DFT results

- V2WMoTe8 in Pmm2: LDA+SOC (remark: doubtful) DOS within ~0.4 eV of E_F 0.553 states/eV per atom
- WSnO5 in Pmn21, #31: TPSS (remark: doubtful: it includes the strain energy of another functional's geometry) heat of formation -1.78 eV per atom